Computed values

When HCN adsorbed on Al/Cu-terminated θ-CuAl2(101) is calculated with RPBE//rev-vdW-DF2 (remark: the same calculation in rev-vdW-DF2 missed its lab check on binding energies), the Gibbs adsorption energy within the harmonic approximation at 200 °C and 10 Pa is 0.62 eV, the Gibbs adsorption energy within the harmonic approximation at 300 °C and 10 Pa is 0.88 eV and the Gibbs adsorption energy within the harmonic approximation at 400 °C and 10 Pa is 1.14 eV. When Al(CH3)Cl2/Ni2Al3(10-11) (Al-terminated) is calculated with r2SCAN+rVV10//rev-vdW-DF2 (remark: the same calculation in rev-vdW-DF2 missed its lab check on binding energies), the Gibbs adsorption energy within the harmonic approximation at 200 °C and 10 Pa is -1.16 eV, the Gibbs adsorption energy within the harmonic approximation at 300 °C and 10 Pa is -0.90 eV and the Gibbs adsorption energy within the harmonic approximation at 400 °C and 10 Pa is -0.65 eV. When CH3CH2CCH on Co/Si-terminated CoSi2(110) is calculated with rev-vdW-DF2 (remark: this method missed its lab check on binding energies), the Gibbs adsorption energy within the harmonic approximation at 200 °C and 10 Pa is -1.20 eV, the Gibbs adsorption energy within the harmonic approximation at 300 °C and 10 Pa is -0.91 eV and the Gibbs adsorption energy within the harmonic approximation at 400 °C and 10 Pa is -0.62 eV.